{"compound": "reaction chd* → cyclo[CH2CHCHCHCHCH]* + H* on Mo(110) precovered with 1.1 PhMe per nm²", "system": "1.75 nm² cell, chd: 1,3-cyclohexadiene", "method": "optB88-vdW//rev-vdW-DF2", "remark": "the same calculation in rev-vdW-DF2 missed its lab check on clean surfaces' barriers; any barrier to entering the layer is left out", "E_a,app (from the gas-phase reactant) [eV]": -2.12}
{"compound": "the reaction CH3CH(CH3)OH* → CH3CH(CH3)O* + H* on Ru(0001) precovered with 9.8 O per nm²", "system": "1.02 nm² cell", "method": "RPBE//rev-vdW-DF2", "remark": "any barrier to entering the layer is left out", "E_a,app (from the gas-phase reactant) [eV]": 1.12}
{"compound": "the reaction BH3* → BH2* + H* on Rh(211) precovered with 1.7 hfac per nm²", "system": "1.78 nm² cell, hfac: hexafluoroacetylacetonate", "method": "rev-vdW-DF2", "remark": "this method missed its lab check on clean surfaces' barriers; the layer has a lower arrangement that the search missed; the search may have missed a lower arrangement of the layer; any barrier to entering the layer is left out", "E_a,app (from the gas-phase reactant) [eV]": -2.44}
{"compound": "H2O2(ads) → 2 OH(ads) on Ir(111) with 7.8 preadsorbed Cl atoms per nm²", "system": "1.03 nm² of surface per periodic cell", "method": "RPBE//rev-vdW-DF2", "remark": "the saddle has no imaginary mode on a rigid slab; the layer rearranges into a higher form than its reference, and a lower one may exist; the search may have missed a lower arrangement of the layer; any barrier to entering the layer is left out; the saddle is mainly another motion than the bond's breaking", "E_a,app (from the gas-phase reactant) [eV]": 0.50}